DFT results

gaseous BCl2(iPr-amd), name: dichloro(N,N'-diisopropylacetamidinato)borane
functional: ωB97M-V without VV10//ωB97X-D3(BJ)
dipole moment: 6.07 D

α-cristobalite SiO2(101) with 4.9 single silanols per nm², reaction O-H* + O-SiH3* → (O)2SiH2* + H2 (later ligand exchange; following O-H* + SiH3(NiPr2) → O-SiH3* + HNiPr2; the grafted Si is bonded to one O of the surface), 1.63 nm² cell
functional: r²SCAN+rVV10
H-H distance at the transition state (a bond that the reaction forms): 1.12 Å
Si-O distance at the transition state (a bond that the reaction forms): 1.92 Å
O-H distance at the transition state (a bond that the reaction breaks): 1.14 Å
Si-H distance at the transition state (a bond that the reaction breaks): 1.65 Å
lower bound on the transition state's imaginary frequency: 1180 cm-1

In3AlAs4 (P-43m), Ag on Al's site, an ordered alloy
functional: hybrid DFT (HSE06)
remark: not converged with the cell's size; spin-orbit coupling matters here, and is left out; less sure for a partly filled d or f shell
transition level above valence band (0/-1): 0.20 eV
transition level below conduction band (0/-1): 0.83 eV

reaction Al(C2H5)2(dmap)* → Al(C2H5)2* + dmap* on Al/Cu-terminated θ-CuAl2(101), dmap: 1-dimethylamino-2-propoxide
functional: RPBE//rev-vdW-DF2
remark: this method puts whole depositions too far uphill
reaction energy (each species adsorbed separately): 0.07 eV